Calculated properties

3R-MoS2 (R3m), Sr on Mo's site by HSE06 (remark: this charge state isn't settled) => nearest-neighbour Sr–S distance, charge state -3 2.68 angstrom, off-center distance of the Sr dopant, charge state -3 0.02 angstrom